Q: What does r2SCAN+rVV10 give for a 8-cation-layer (11-20) free-standing slab of La2O3 in the hexagonal P-3m1 phase (orientation given for a 3.9 × 3.9 × 6.1 Å bulk cell, each surface carrying 2 adsorbed H2O per 41 Å²) (remark: not checked against measurements)?
A: The in-plane surface stress τ in the direction of the 6.08 Å cell vector (positive in tension) is 0.05 N/m, the surface stress in the in-plane direction orthogonal to the 6.08 Å edge of the surface cell (positive values tensile) is 1.84 N/m and the absolute value of the shear surface stress τ_xy with x parallel to the 6.08 Å lattice vector is 0.02 N/m.